Simulation summary

When a regular Si-Si bond with added S near the interface of SiO$_2$ on Si$_{0.5}$Ge$_{0.5}$(001) strained to Si (1.6 Å into the Si0.5Ge0.5 from interface 1) is calculated with HSE06 (remark: one site in one model; shallow levels aren't counted), the charge state stable throughout the band gap of Si$_{0.5}$Ge$_{0.5}$ is 0.00 e.